Simulation summary

crystal, case, functional, remark, ΔG of reaction (25 °C) [kJ mol⁻¹]
formation of SnF3(OH) and Sn(OH)4 from H2O and Sn(OH)3(OSnF3) in aqueous solution, "undissociated solutes at 1 mol L⁻¹ in pure water, no explicit solvent molecules", r2SCAN-D4/SMD//B3LYP-D4, checked against only a few measurements, -9.8
the aqueous reaction S(O)2(OH)(OOH) + SiH3(GeH3) → H2SO4 + GeH2(OH)(SiH3), "undissociated molecules at 1 mol/L in pure water, no explicit solvent", ωB97M-V/C-PCM//B3LYP-D4, checked against only a few measurements, -365.8